First-principles data

Sc5IrNi4 (P4/mmm) | PBEsol | density of states within about 0.2 eV of the Fermi energy 0.608 states/eV per atom
Hf2CrSi2 (P4/mbm) | PBEsol | density of states within about 0.2 eV of the Fermi energy 0.494 states/eV per atom
InSbTe3 (P2/m) | rev-vdW-DF2 | density of states within about 0.2 eV of the Fermi energy 0.330 states/eV per atom
W2C (P-31m), (11-20) surface, 10.4 Å film | HSE06 | density of states within about 0.2 eV of the Fermi energy 0.417 states/eV per atom
Ti2In2N (R-3m), (11-20) surface plane, t_film = 10.9 Å | AM05 | density of states within about 0.2 eV of the Fermi energy 0.601 states/eV per atom
TiMo3 (Cmmm), (010) surface plane, t_film = 11.2 Å | r2SCAN+SOC | density of states within about 0.2 eV of the Fermi energy 0.995 states/eV per atom
Ti3V (Cmcm), (001) surface plane, t_film = 8.5 Å | r²SCAN | density of states within about 0.2 eV of the Fermi energy 1.442 states/eV per atom
MnSnSe4 (C2/m), sheet, 1 layer | rVV10 | density of states within about 0.2 eV of the Fermi energy 0.235 states/eV per atom | spin polarisation of the electronic states near the Fermi level -4.73 % | largest single-site spin moment (m_max) 2.924 Bohr magnetons